Simulation summary

Co(0001) (clean surface), surface Co atom (bonded to 9 Co, and to Cl of the adsorbate; 0.1 Å above the adsorbate-free surface's top heavy atom; one of 8 alike) beside the adsorbed product of the step TaCl5 → TaCl4* + Cl*, at a coverage of 1.19/nm² by r2SCAN on r2SCAN+rVV10 geometries (remark: the product may have lower forms) => Bader atomic charge q(Co) in the electronic ground state 0.10 e, Bader atomic charge q(Co) in the core-hole final state, hole charge counted -0.02 e, spin magnetic moment localised on the cobalt site in the ground state (GS) 1.86 Bohr magnetons, m_spin at the Co site (core hole present) 0.51 Bohr magnetons, range (max − min) of Co 2p3/2 shifts over like atoms in the initial-state approximation 0.06 eV
an extra Co atom in amorphous ZrSiO4, charge +1, mean over cells' lowest sites by r2SCAN meta-GGA (remark: a learned potential made the glass) => Bader charge on the Co atom 0.91 e, net spin moment 2 Bohr magnetons
MoSi2 (space group I4/mmm), Co on Si's site by r2SCAN meta-GGA => Bader charge on Co 0.07 e, local magnetic moment on Co 1.92 Bohr magnetons, trace of the relaxation volume tensor 1.1 Å^3, d_min(Co-Si) 2.50 Å, d_min(Co-Mo) 2.53 Å
an extra Co atom in amorphous GeSe, charge +3, mean over cells' lowest sites by r2SCAN meta-GGA (remark: a learned potential made the glass) => Bader charge on the Co atom 0.27 e, net spin moment 0.0 Bohr magnetons